Computed values

Crystal  Space group  System  Method  Remark  Result
WC-type molybdenum mononitride  P-6m2  -  r2SCAN meta-GGA  -  degree of elongation of the equilibrium particle shape 1; flatness of the Wulff polyhedron 1.03; surface area fraction of the dominant form on the equilibrium crystal shape 37 %; average surface energy of the equilibrium crystal shape 1.77 J m⁻²; energy of formation for a particle 5 nanometres in size -0.266 eV per atom; sphericity of the Wulff shape 0.96
Y6Ge4SiTe  P21/m  -  r2SCAN meta-GGA  -  total magnetic moment per atom 0.00 μB per atom
Ti<sub>7</sub>B<sub>4</sub>C<sub>5</sub>  R-3m  hydrogen interstitial  r2SCAN meta-GGA  in a cell of 48 atoms  binding energy E<sub>b</sub> of one inserted H atom -0.89 eV; ΔV<sub>rel</sub>(H_i) 2.6 Å3
Tl<sub>2</sub>Zr<sub>2</sub>O<sub>7</sub>  Fd-3m  -  r2SCAN meta-GGA  -  bulk modulus B 148 GPa